## Ta(NMe2)5 adsorbed on Mo(110), with half a layer of O in threefold hollows (2×1), molecular adsorption, coverage 0.89 nm⁻²
r2SCAN+rVV10 results
remark: at best metastable, as a reacted form is lower in r2SCAN+rVV10
shortest bond from adsorbate H to surface Mo: 2.33 Å
largest change in Ta-N bond length on adsorption: 0.031 Å
largest change in C-H bond length on adsorption: 0.029 Å
largest change in C-N bond length on adsorption: -0.020 Å